First-principles data

crystal, space group, system, method, average electron effective mass [m_0]
ScHOSe, P21/m, on the lattice of LuHOSe, hybrid DFT (HSE06), 1.05